Formula & Symmetry & System & Method & Result \\
\hline
Si & Fd-3m, #227 & compression ∥ [111], all other σij = 0 & r²SCAN & shortest Si–Si bond length at peak stress among bonds present in the unstrained crystal 2.24 Å; length of the longest original Si–Si bond at the stress maximum 2.34 Å \\
twin boundary on (012) in C54 TiSi2 & - & in the a<b<c setting & r²SCAN & minimum Si-Si internuclear distance 2.33 Å; shortest silicon-titanium distance 2.46 Å; minimum Ti-Ti internuclear distance 2.96 Å \\